Computed values

[MS2] MgZnO2 (P-4m2, #115): volume = 11.8 A^3/atom
[r²SCAN] BSi2As (I-42d, #122), -0.5% (100) biaxial strain: volume = 16.1 A^3/atom
[GFN1-xTB (tight binding)] PtMo2S3Se3 (P3m1, #156) (remark: doubtful: it relaxed to a cell whose proportions differ from the given one's by over 8%): volume = 18.6 A^3/atom
[r²SCAN+rVV10] ScGeSbTe4 (R3m, #160), +3% (0001) biaxial strain: volume = 31.0 A^3/atom
[GGA-PBEsol] Sn3Ge3SeSTe4 (Cm, #8): volume = 26.8 A^3/atom
[r²SCAN] K2TeBr3Cl3 (Cm, #8): volume = 32.2 A^3/atom
[PET-OMAD-S (machine-learned potential)] LaSc2Ga3 (P4/mmm, #123), -0.8% (001) biaxial strain: volume = 20.2 A^3/atom
[r²SCAN+D3(BJ)] LaAuAs (P6_3/mmc, #194): volume = 23.4 A^3/atom
[r²SCAN] V2RuNiSn2 (I-42d, #122): volume = 17.3 A^3/atom
[r²SCAN] Mg2SeS (P-4m2, #115), (3+3) SL: volume = 24.3 A^3/atom
[r²SCAN+D3(BJ)-ATM] Rb4RuO4 (C2/m): volume = 20.8 A^3/atom
[r²SCAN] AgZn2AlTe4 (I-42m, #121), under 1.5 GPa pressure: volume = 28.8 A^3/atom
[GGA-PBEsol] Ti3Fe (Immm): volume = 14.4 A^3/atom
[GGA-PBEsol] Lu2O2Te (P-3m1, #164): volume = 17.4 A^3/atom
[AM05] SrSc2O4 (strontium scandate) (P2_1/m, #11): volume = 13.7 A^3/atom
[HSE] Ag2In2SeS3 (Pm, #6): volume = 26.3 A^3/atom